## a-InGaZnO<sub>4</sub> (low density, 5.24 g/cc), O atom (bonded to 2 In and 2 Zn; 3.76 Å from the defect) at interstitial H (charge +1; as a hydroxyl; nearest metals Zn at 2.5 Å, Zn at 2.6 Å, Zn at 2.6 Å, In at 2.7 Å and In at 3.2 Å)
HSE06 on r2SCAN geometries results
remark: such values missed their lab check; a learned potential made the glass; includes a lasting rearrangement of the glass
electric quadrupole coupling constant C_Q of the O-17 nucleus: 2.74 MHz